Calculated properties

Formula & Space group & Case & Method & Remark & Result \\
\hline
cubic TeZn & F-43m & H interstitial at the Te-core 30° Shockley partial dislocation, Burgers vector 1/6⟨112⟩, line along ⟨110⟩, glide plane (111), lowest core structure found, one defect per 17.3 Å of line & r2SCAN & this method missed its lab check in Si; includes the potential of a charged line, which depends on the cell & Eb to the dislocation (q = +1, Eb > 0 attractive) 1.39 eV; Eb to the dislocation (q = -1, Eb > 0 attractive) 0.13 eV \\
polar Pca2_1 HfO2(001) slab between the (110) faces of two molybdenum electrodes shorted together & - & 8 cation planes thick, bcc Mo strained to fit the film, abrupt single-domain model, polarization counted from cubic fluorite, with 1/2 O added for each outermost cation at its top interface, polarized away from the top interface & PBEsol on r2SCAN+rVV10 geometries & not checked against measurements & out-of-plane electric field Ez inside the film (negative if antiparallel to P) 3.4 MV/cm \\
tetragonal Al2Cu & I4/mcm & Ge randomly substituted for Al, 6.2 per 100 lattice sites, or 9% of the Al sites & PBEsol & - & typical Ge–Ge nearest-neighbor distance 3.78 Å; typical distance d(Ge–Cu) to the closest Cu atom 2.57 Å; typical distance d(Ge–Al) to the closest Al atom 2.62 Å; typical Cu–Cu nearest-neighbor distance 2.42 Å; typical distance d(Cu–Al) to the closest Al atom 2.54 Å; typical Al–Al nearest-neighbor distance 2.71 Å \\
amorphous phase of In-Ga-Zn-O with 5:1:6 cation stoichiometry & - & Zn atom (bonded to 4 O; 3.89 Å from the defect) at interstitial H (charge -1; as H on metal; nearest metals Zn at 1.6 Å, In at 2.0 Å, In at 3.3 Å, In at 3.3 Å and Zn at 3.4 Å) & HSE06 on r2SCAN geometries & such values missed their lab check; a learned potential made the glass; usually not the lowest form at this charge; the sign means little, as η is near 1 & zinc-67 quadrupolar coupling C_Q -21.9 MHz \\